First-principles data

The (100) surface of SrPtAuAl5 in Imm2 (8.2 Å film) was studied in vdW-DF2, where its workfunction equals 3.83 eV.
Within HSE, the (100) surface of tetragonal C2TaZr in #129 (9.6 Å thick film) is found to have a workfunction of 3.46 eV.
The (111) surface of Ti6CSb2 in Fm-3m (19.1 Å film) was studied in SOGGA, where its workfunction equals 4.00 eV.
Within HLE16, the (100) surface of perovskite O3ScSm (8.6 Å thick film) is found to have a workfunction of 6.70 eV.
The (110) surface of orthorhombic SiSr2 in #62 (8.6 Å thick film) was studied in LDA, where its workfunction equals 2.72 eV.
The (10-10) surface of hexagonal IrPZr in #189 (5.5 Å thick film) was studied in r²SCAN+SOC, where its workfunction equals 3.54 eV.
The (11-20) surface of trigonal Au4In3Sb3 in #156 (4.6 Å thick film) was studied in BEEF-vdW, where its workfunction equals 4.49 eV.
The (100) surface of monoclinic Au4InPd in #12 (13.0 Å thick film) was studied in MVS, where its workfunction equals 4.51 eV.
Within GGA-PBEsol, the (010) surface of monoclinic Hf3PTe3 in #11 (9.6 Å thick film) is found to have a workfunction of 4.24 eV.
Within LDA, the (100) surface of tetragonal NbNiSi in #129 (5.3 Å thick film) is found to have a workfunction of 4.62 eV.
A 2D form of alpha-I3Ru in #148 (5-layer slab) was studied in r²SCAN+rVV10+SOC, where its workfunction equals 5.48 eV.
The (110) surface of tetragonal BaPt2Y in #123 (5.0 Å thick film) was studied in LDA, where its workfunction equals 2.84 eV.
Within GAM, a thin film exposing the (101) face of AuTa (t_film ≈ 12 Å, surface ∥ parent {111}_cubic) is found to have a workfunction of 4.57 eV.
Within optB88-vdW, the (010) surface of orthorhombic Hf2In3Zr in #65 (19.7 Å thick film) is found to have a workfunction of 4.13 eV.
A thin film exposing the (100) face of AuBi2In8 (with a thickness of about 8 Å, orientation given in the ordered crystal's own axes) was studied in LDA, where its workfunction equals 3.96 eV.
Within HSE03, the (110) surface of Ta2WCu in P4/mmm (11.5 Å film) is found to have a workfunction of 4.86 eV.
Within HSE, the (10-10) surface of hexagonal CoTa in #194 (12.9 Å thick film) is found to have a workfunction of 4.49 eV.
Within r²SCAN, a 2D form of monoclinic Hf3S10V2 in #12 (2-layer slab) is found to have a workfunction of 6.36 eV.
The (101) surface of tetragonal Cu3ScY2 in #123 (6.4 Å thick film) was studied in SOGGA, where its workfunction equals 3.40 eV.
Within HSE, the (010) surface of orthorhombic GeMo3Si5 in #44 (9.6 Å thick film) is found to have a workfunction of 4.71 eV.
The (111) surface of cubic SnZr3 in #221 (12.7 Å thick film) was studied in GGA-PBEsol, where its workfunction equals 4.20 eV.
Within MVS, a thin film exposing the (101) face of Ge2W (thickness ≈ 12 Å, As substituted for the outermost Ge) is found to have a workfunction of 4.98 eV.
The (100) surface of tetragonal OSeU in #129 (5.7 Å thick film) was studied in GGA-PBEsol (remark: doubtful), where its workfunction equals 4.10 eV.
The (100) surface of orthorhombic HfPTe in #71 (10.8 Å thick film) was studied in GGA-PBEsol, where its workfunction equals 4.55 eV.
Within HSE, the (11-20) surface of rhombohedral BaIn2Ir in #160 (4.7 Å thick film) is found to have a workfunction of 2.77 eV.
Within r²SCAN, a thin film exposing the (100) face of CaCd2Cu9 (thickness ≈ 8 Å, Hg substituted for the outermost Cd) is found to have a workfunction of 4.49 eV.
Within r²SCAN, the (001) surface of SrMg2Pt in Cmcm (12.2 Å film) is found to have a workfunction of 3.33 eV.
The (001) surface of monoclinic LaRuSn in #12 (14.9 Å thick film) was studied in HSE, where its workfunction equals 2.80 eV.
The (111) surface of cubic Ag3In8Zn in #221 (11.3 Å thick film) was studied in LDA, where its workfunction equals 4.26 eV.
Within r²SCAN, the (110) surface of tetragonal ScTe in #129 (11.3 Å thick film) is found to have a workfunction of 3.47 eV.
The (010) surface of orthorhombic GaIr3Zn2 in #65 (6.4 Å thick film) was studied in LDA, where its workfunction equals 5.22 eV.
The (100) surface of orthorhombic MoNi5 in #65 (7.1 Å thick film) was studied in HSE, where its workfunction equals 4.69 eV.